Relaxed structures from a DFT study of the reaction Sc(N(CH3)2)3* → Sc(N(CH3)2)2* + N(CH3)2* on Al/Sc-terminated Al3Sc(111) precovered with 5.4 C2H5 per nm²

They can include metastable forms and reference structures, such as a clean host or a free molecule. Learned potentials proposed many of the starting structures, and made any amorphous part.

A slab (Al84C22H55Sc28), relaxed in rev-vdW-DF2 with the first 56 atoms held:
189
Lattice="15.3199 0 0 -7.66 13.2674 0 0 0 27.5" pbc="T T F"
Sc 0 0 6
Al 7.66 0 6
Al 2.736 0.948 6
Al 10.396 0.948 6
Sc 5.471 1.895 6
Al 13.131 1.895 6
Al 0.547 2.843 6
Al 8.207 2.843 6
Al 3.283 3.791 6
Sc 10.943 3.791 6
Al -1.641 4.738 6
Al 6.019 4.738 6
Sc 1.094 5.686 6
Al 8.754 5.686 6
Al -3.83 6.634 6
Al 3.83 6.634 6
Al -1.094 7.581 6
Sc 6.566 7.581 6
Al 1.641 8.529 6
Al 9.301 8.529 6
Sc -3.283 9.477 6
Al 4.377 9.477 6
Al -0.547 10.424 6
Al 7.113 10.424 6
Al -5.471 11.372 6
Sc 2.189 11.372 6
Al -2.736 12.32 6
Al 4.924 12.32 6
Al 6.019 0.316 8.364
Al 13.678 0.316 8.364
Al 1.094 1.264 8.364
Sc 8.754 1.264 8.364
Al 3.83 2.211 8.364
Al 11.49 2.211 8.364
Sc -1.094 3.159 8.364
Al 6.566 3.159 8.364
Al 1.641 4.107 8.364
Al 9.301 4.107 8.364
Sc 4.377 5.054 8.364
Al 12.037 5.054 8.364
Al -0.547 6.002 8.364
Al 7.113 6.002 8.364
Al 2.189 6.95 8.364
Sc 9.848 6.95 8.364
Al -2.736 7.897 8.364
Al 4.924 7.897 8.364
Sc 0 8.845 8.364
Al 7.66 8.845 8.364
Al -4.924 9.793 8.364
Al 2.736 9.793 8.364
Al -2.189 10.74 8.364
Sc 5.471 10.74 8.364
Al 0.547 11.688 8.364
Al 8.207 11.688 8.364
Sc -4.377 12.636 8.364
Al 3.283 12.636 8.364
Al 9.863 2.541 10.7
Al 4.937 3.441 10.675
Al 12.603 3.491 10.698
Al 2.721 5.402 10.677
Al 10.349 5.401 10.741
Al 8.181 7.267 10.742
Al -4.415 8.231 10.706
Sc 3.228 8.216 10.655
Al 1.101 10.155 10.729
Sc -1.1 12.008 10.666
Al 6.583 12.017 10.722
Al 4.319 0.572 10.812
Sc 12.072 0.63 10.812
Al 7.114 1.548 10.777
Al -0.547 1.631 10.838
Sc 2.205 2.528 10.788
Sc 7.635 4.368 10.815
Al 0.021 4.458 10.778
Sc -2.235 6.335 10.755
Al 5.463 6.293 10.795
Al 0.523 7.294 10.793
Al -1.609 9.147 10.795
Al 6.011 9.18 10.824
Al -3.829 11.04 10.752
Al 3.831 11.054 10.756
Al -6.043 12.97 10.795
Al 1.632 12.987 10.756
Sc 8.742 10.141 10.896
Al 3.425 3.976 12.866
Al 10.289 1.102 13.014
Sc 10.961 3.824 13.025
Al -1.538 4.679 13.017
Al 8.746 5.716 12.996
Al 3.876 6.646 12.955
Al 4.278 9.434 12.986
Al -0.444 10.481 13.045
Sc 5.385 1.859 13.116
Al 9.421 8.409 13.069
Sc -3.218 9.37 13.136
Al -2.734 12.158 13.06
Al 7.634 0.025 13.152
Sc 15.252 0.052 13.209
Sc 1.142 5.755 13.171
Al 11.376 6.521 13.152
Al -1.162 7.526 13.233
Al 1.64 8.565 13.227
Sc 2.236 11.432 13.158
Al 4.881 12.138 13.19
Al 2.739 0.894 13.323
Al 13.172 1.96 13.262
Al 0.712 2.941 13.348
Sc 6.566 7.625 13.254
Al 7.04 10.402 13.336
Al 6.01 4.733 13.366
Al 8.187 2.806 13.645
Al -5.441 11.353 13.656
H 4.421 2.577 14.949
H 5.087 0.895 15.01
C 4.133 1.493 15.007
C 11.444 5.429 15.018
H -3.317 8.182 15.013
C -2.215 8.391 15.011
H -2.101 9.507 15.018
C 3.654 12.21 15.046
C 1.265 3.978 15.136
H 11.403 4.31 15.104
H 1.819 4.95 15.076
C 1.539 7.665 15.13
C 13.791 1.242 15.166
H 5.749 8.678 15.169
C 6.729 9.219 15.152
H 1.62 11.196 15.196
C 6.132 5.55 15.283
H -2.84 5.627 15.344
H 5.871 6.627 15.345
H 0.849 6.803 15.288
H 3.451 13.265 15.285
H 0.573 0.619 15.355
H 2.097 3.318 15.437
H 7.047 12.526 15.441
H 0.917 8.502 15.496
H 4.627 11.976 15.522
H 12.816 0.915 15.554
H 13.952 2.253 15.566
H 8.029 7.491 15.565
C 14.875 0.324 15.712
C 8.16 2.786 15.713
H 7.165 5.47 15.656
H 6.442 10.157 15.667
C -5.588 11.337 15.716
C 2.604 11.337 15.737
H 9.435 5.742 15.829
H 4.174 4.726 15.875
H 3.301 6.586 15.854
H 3.481 8.335 15.894
H 9.072 0.83 16.036
H 7.146 2.476 16.018
H -0.706 4.487 15.972
C 2.756 7.519 16.047
C 7.753 8.463 16.005
H 2.98 10.331 15.955
H 8.739 10.948 15.991
H -5.627 12.405 15.973
H 8.29 3.82 16.071
C 10.48 5.987 16.073
H 10.542 7.084 16.148
H 8.692 9.019 16.103
H 10.22 2.179 16.151
C 0.27 4.091 16.301
C 5.199 4.827 16.268
H -3.5 11.047 16.304
C 3.521 1.267 16.389
C 9.185 1.872 16.382
H -1.55 6.819 16.4
C -1.686 7.91 16.362
H -4.476 9.573 16.391
H 2.47 1.587 16.451
H 5.571 3.812 16.474
H -0.715 8.366 16.597
C -4.504 10.663 16.556
H 3.561 0.205 16.666
H 2.268 11.797 16.681
H 14.958 0.339 16.811
H 0.091 3.111 16.768
H 7.367 8.253 17.019
H 0.646 4.762 17.094
H 10.694 5.574 17.075
H 2.468 7.522 17.114
H 4.077 1.828 17.16
H 5.133 5.355 17.236
H -2.383 8.186 17.172
H 9.078 1.865 17.482
H -4.655 10.822 17.639
